- ZnMnIn4S8 (space group #8): r2SCAN+rVV10 electron effective mass parallel to the layers 0.22 m_0, conduction-band density-of-states effective mass 0.21 m_0, CB effective density of states at 300 K 2.5e+18 per cm³, ΔE to next CB (same spin) 0.75 eV, effective hole mass 2.1 m_0, in-plane effective mass of holes 1.4 m_0
- RbBiCl14 (space group #1): r2SCAN+rVV10 electron effective mass parallel to the layers 16 m_0, conduction-band density-of-states effective mass 13 m_0, CB effective density of states at 300 K 1.2e+21 per cm³, energy separation between the two lowest conduction bands 0.12 eV, effective hole mass 8.0 m_0, in-plane effective mass of holes 9.3 m_0